- baddeleyite-type hafnium oxide, substitutional Ti impurity at the Hf site, charge -1, spin 1/2, about C1 symmetry, nucleus: Hf with 7 O at 2.04 to 2.29 Å, 3.22 Å from the atom with the most spin: r2SCAN on HSE06 geometries (remark: hardly checked against measurements for such a metal; the isotropic part lacks core polarization) isotropic hyperfine coupling constant of ¹⁷⁷Hf 3.41 MHz, axial hyperfine constant b of hafnium-177 with A∥ = a + 2b 0.15 MHz